{"formula": "SnS2", "sg": "P21/c", "xc": "a photodiode's simulation (drift-diffusion, with HSE06's gap and AMSET on r²SCAN's bands)", "photodiode bandwidth [GHz]": 5.77, "bandwidth-efficiency product [GHz]": 5.77, "saturation current density [A/cm²]": 384.6, "quantum efficiency at 213 nm [%]": 100}